Simulation summary

formula, symmetry, case, functional, remark, result
VMo7, "R-3m, No. 166", -, rev-vdW-DF2, -, density of states within about 0.4 eV of the Fermi level 0.576 states/eV per atom
CuCoGaO4, "Imma, No. 74", "Mn_Co, 1 in 4", r²SCAN, not the ground state; doubtful, density of states within about 0.4 eV of the Fermi level 0.300 states/eV per atom; spin polarisation near the Fermi level -32.54 %; net spin moment of the cell 14.07 μB; largest spin moment on one atom 3.813 μB
Ba2CaAu, "P4/mmm, No. 123", -, GGA-PBEsol, -, density of states within about 0.4 eV of the Fermi level 1.018 states/eV per atom
BaZn5, Cmcm, -, r²SCAN, -, density of states within about 0.4 eV of the Fermi level 0.377 states/eV per atom